Simulation summary

AgAuSe (space group Cmcm) by r2SCANh -> formation energy -0.15 eV/atom
NiAuBi3 (space group P21/m) by DFT (PBEsol) -> formation energy -0.05 eV/atom
Zr2Fe3Ni4 (space group C2/m) by r2SCAN meta-GGA -> formation energy -0.25 eV/atom
Sm2(CN2)3 (space group R-3c), no spin by r2SCAN+rVV10 -> formation energy -0.89 eV/atom
BaCrO4 (space group I4_1/a) by r2SCAN+rVV10 -> formation energy -2.60 eV/atom; vs experiment: BaCrO4 (Pnma): formation enthalpy = -1428 kJ/mol (298 K)
Li2CdGeO4 (space group Pmn2_1) by r2SCAN meta-GGA -> formation energy -1.94 eV/atom
LiCu3TiTe4 (space group P-43m) by r2SCAN+rVV10 -> formation energy -0.51 eV/atom
AgZn2Al (space group R-3m) by r2SCAN+rVV10 -> formation energy 0.00 eV/atom
Ti3GeO8 (space group P2/m) by PBE0 -> formation energy -2.82 eV/atom
KCu2Se2 (space group I4/mmm) by r2SCAN meta-GGA -> formation energy -0.65 eV/atom
Ba12CoRu3O28 (space group P1) by r2SCAN meta-GGA -> formation energy -1.96 eV/atom
LiCd2GaS4 (space group I-42m) by r2SCAN meta-GGA -> formation energy -1.00 eV/atom
ZnMo2O4 (space group Fd-3m) by r2SCAN+U -> formation energy -1.88 eV/atom
Sr5La6Nb4O24 (space group C2/c) by HSE06 hybrid DFT -> formation energy -3.22 eV/atom
Sc4AgS2 (space group Cmcm) by r2SCAN meta-GGA -> formation energy -1.30 eV/atom
CaGe4O9 (space group P321) by HSE06 hybrid DFT -> formation energy -1.92 eV/atom
Ag2HgSnTe2S2 (space group C2) by r2SCAN+rVV10 -> formation energy -0.20 eV/atom
Ti5VC3 (space group C2/m) by r2SCAN meta-GGA -> formation energy -0.69 eV/atom
KScO2 (space group R-3m) by HSE06 hybrid DFT -> formation energy -2.86 eV/atom
LaY3O6 (space group Ia-3) by HSE06 hybrid DFT -> formation energy -3.65 eV/atom
Y2MgCu4Ge4 (space group Immm) by r2SCAN meta-GGA -> formation energy -0.49 eV/atom
Y2MnIr3 (space group P6_3/mmc) by r2SCAN meta-GGA -> formation energy -0.81 eV/atom
HfNb4C4 (space group I4/m) by r2SCAN meta-GGA -> formation energy -0.72 eV/atom
HfN (space group P6_3/mmc), no spin by r2SCAN meta-GGA -> formation energy -1.95 eV/atom; vs experiment: HfN (cubic, Fm-3m): formation enthalpy = -369 kJ/mol (298 K)
CaRh (space group Pm-3m) by r2SCAN meta-GGA -> formation energy -0.26 eV/atom
Sr2SnO4 (space group Cmce) by HSE06 hybrid DFT -> formation energy -2.43 eV/atom
Nb2CAs MAX phase by r2SCAN meta-GGA -> formation energy -0.75 eV/atom
Mg2In2S5 (space group P-3m1) by r2SCAN+rVV10 -> formation energy -1.16 eV/atom
Cu6ZnGe (space group Pmm2) by r2SCAN meta-GGA -> formation energy -0.03 eV/atom
RbCu2TaSe4 (space group Ama2) by r2SCAN meta-GGA -> formation energy -0.88 eV/atom
PdCd (space group Pm-3m) by r2SCAN meta-GGA -> formation energy -0.45 eV/atom
PtAu2Sn4 (space group C2/m) by r2SCAN+rVV10 -> formation energy -0.27 eV/atom